DFT results

Crystal; Space group; System; Method; Remark; Result
TaNbO4; Pmmm, No. 47; -; DFT (PBEsol); -; "density of states within about 0.4 eV of the Fermi level 0.424 states/eV per atom; shear modulus (Hill average) 102.8 GPa; Young's modulus (Hill average) 272.7 GPa; Poisson's ratio (Hill average) 0.327; longitudinal speed of sound in a polycrystal 7.059 km/s; transverse speed of sound in a polycrystal 3.582 km/s"
Pb4SnSe5; I4/mmm, No. 139; -; PET-OMAD-S (machine-learned potential); -; elastic constant C44 9.76 GPa
WC-type niobium mononitride; -; -; DFT (PBEsol); without LO-TO splitting; highest zone-center phonon frequency 548 cm⁻¹
Pd2CoAl; P3m1, No. 156; at a pressure of 2.5 GPa; DFT (PBEsol); -; "density of states within about 0.2 eV of the Fermi level 0.890 states/eV per atom; mean Fermi velocity 2.976 10⁵ m/s; spin polarisation near the Fermi level -46.45 %; largest spin moment on one atom 1.364 μB"
GaBN2; P3m1, No. 156; -; DFT (PBEsol); -; "transverse speed of sound in a polycrystal 5.114 km/s; elastic Debye temperature 827.9 K"
WSe2; -; sheet; r2SCAN meta-GGA; -; mean in-plane Young's modulus of the sheet 124.0 N/m
Ba2CoGa3O8; P21; -; PBE+U; -; volume 16.3 Å³ per atom
KFe2Se3; Cmcm, No. 63; -; r2SCAN meta-GGA; -; net magnetic moment 1.04 μB per atom
MnFe2; P-3m1, No. 164; (10-10) biaxial strain, ε = +1.5%; MEAM (force field); -; volume 12.2 Å³ per atom
silicon; -; 2D sheet; RPBE; -; lowest optical phonon at the zone centre (negative if imaginary) -124.8 cm⁻¹
Na2WSe4; Fd-3m; -; HSE06@PBE; -; calculated band gap 2.11 eV
SbTaAs2Br2; P3m1; at 4 GPa; PBE+D3(BJ); -; volume 22.2 Å³ per atom